DFT results

Calculations on rhombohedral Mg₃CaC₄N₈ [#166] with DFT-r2SCAN yield a harmonic average of the effective mass of holes over crystal directions of 0.997 m₀, a highest Γ-point phonon frequency of the simulation cell of 2155 cm⁻¹ and a MgCN₂–CaCN₂ mixing energy (R3̄m endmembers as reference) of 24.91 meV/atom. Calculations on kotulskite (PdTe) [P63/mmc] (+2.4% uniaxial strain along [1-100], other dimensions held) with DFT-PBEsol (remark: doubtful) yield a Fermi velocity averaged over the Fermi surface of 5.777 10⁵ m/s. With WC, we obtain for alpha-beryllium oxide (under uniaxial strain of -1.5% in the [0001] direction) a calculated smallest valence-to-conduction band gap at the same k-point of 7.431 eV. Experiment gives unstrained BeO (P63mc) a band gap of 10.6 eV. Calculations on rhombohedral VMgCl₆ [#148] with DFT-PBEsol yield a cell volume per atom of 21.3 A^3/atom. With SOGGA, we obtain for tetragonal NiMgO₂ [#123] (remark: doubtful) a ΔE_f of -1.66 eV atom⁻¹. With DFT-r2SCAN, we obtain for hexagonal AlGaScN₃ [#186] a calculated band-gap energy of 3.45 eV. Calculations on trigonal Mo₂InCsO₈ [#164] with TASK yield a calculated smallest valence-to-conduction band gap at the same k-point of 5.320 eV. Calculations on SrCaSn2TeS3 [Pm] with DFT-PBEsol yield a highest Γ-point phonon frequency of the simulation cell of 234.8 cm⁻¹, a SrCaSn₂Te₄–SrCaSn₂S₄ mixing energy (P2/m endmembers as reference) of 38.94 meV/atom and a harmonic average of the effective mass of holes over crystal directions of 0.408 m₀. With DFT (LDA), we obtain for LaYRu2Co2B4 [C222] (+1.5% uniaxial strain along [100], other dimensions held) a DOS near E_F (about ±0.2 eV) of 0.261 states/eV per atom. With vdW-DF-cx, we obtain for tetragonal Ca₄GeS₅ [#79] (remark: doubtful: it includes the strain energy of another functional's geometry) a ΔE_f of -1.95 eV atom⁻¹. With optB88-vdW, we obtain for gamma-titanium aluminide [#123] (-3% [001] uniaxial strain, lateral dimensions fixed) a DOS near E_F (about ±0.2 eV) of 0.896 states/eV per atom, a Fermi velocity averaged over the Fermi surface of 3.677 10⁵ m/s, a strain energy E_s of 7.418 meV/atom and a σ (uniaxial, tension positive) of -4.973 GPa. Calculations on Fe5Ni [P4/mmm] (-3% uniaxial strain along [001]) with rev-vdW-DF2 (remark: not the ground state) yield a DOS near E_F (about ±0.2 eV) of 0.987 states/eV per atom, a spin polarization P close to the Fermi level of -30.63 % and a highest spin moment of any atom of 2.483 μ_B.